Zr2VCoCu2 (#12); PBEsol+SOC (remark: doubtful: it includes the strain energy of another functional's geometry); mixing energy relative to Zr2VCo3 and Zr2VCu3 in the R-3m structure 14.22 meV per atom